{"formula": "amorphous SiO2 slab terminated with OH at an areal density of 4.1 nm⁻²", "case": "etch step (*O)SiF3 + FNO(g) → *ONO + SiF4(g) (FNO breaking the last Si-O back bond; once the site has reacted with 2 HF), at the Si that starts bonded to F at 1.56, F at 1.57, F at 1.57 and O at 1.60 Å, whose 1.60 Å bond breaks, 1.45 nm² cell", "xc": "RPBE//r²SCAN+rVV10", "remark": "r2SCAN+rVV10 missed its lab check on barriers; a lower path may exist; one patch of a glass that a learned potential made; one site of one small amorphous model; the surface is metastable, as it has a lower form", "barrier height ΔE‡ above the adsorbed pre-reaction complex [eV]": 0.52, "transition-state energy minus the sum of the isolated reactant energies [eV]": 0.53, "reverse activation barrier with respect to the adsorbed final state [eV]": 0.22}
{"formula": "H-terminated Ge(110) except at the reaction site", "case": "reaction In(CH3)3(g) → In(CH3)2* + CH3* (dissociative adsorption) at two bonded surface atoms (bare Ge and bare Ge), 1.36 nm² cell", "xc": "rev-vdW-DF2//r²SCAN+rVV10", "remark": "r2SCAN+rVV10 missed its lab check on barriers", "ΔE‡ (from the adsorbed state) [eV]": 0.17, "ΔE‡ measured from the infinitely separated reactants [eV]": -0.40, "reverse barrier height Eb,rev [eV]": 1.68, "max(Ej − Ei) over all states i and later states j of the reaction path [eV]": 0.17}